[RPBE on rescaled r2SCAN geometries] Pt (space group Fm-3m), He trapped at a vacancy, He next to 12 Pt (remark: not checked against measurements; run without spin, though r2SCAN would give the crystal moments): binding energy of interstitial helium to the vacancy excluding ZPE (positive for attraction) = 3.62 eV, trapping energy of interstitial helium at the vacancy (positive if trapping is favourable, including r2SCAN zero-point energy) = 3.64 eV